DFT results

According to r2SCAN meta-GGA, a neutral Ge-site vacancy (VGe) (site 3 of 4) in Pt4Ni4Ge5Si3 (space group Cm, monoclinic) (32-atom simulation cell) has a mean radial displacement of the defect's first coordination shell (positive outward) of -0.011 angstrom and a maximum host-atom displacement Δr_max of 0.138 angstrom.
According to r2SCAN meta-GGA, a neutral Ta-site vacancy (VTa) in TaIr3Al2 (space group P4/mmm, tetragonal) (24-atom simulation cell) has a mean radial displacement of the defect's first coordination shell (positive outward) of -0.044 angstrom and a maximum host-atom displacement Δr_max of 0.089 angstrom.